Simulation summary

Cd$_{3}$PtS$_{4}$ (P$\bar{4}$3m) | r2SCAN+rVV10 | density 5.77 g/cm³ | cohesive energy 3.22 eV/atom | states at Fermi level 0.207 per eV per atom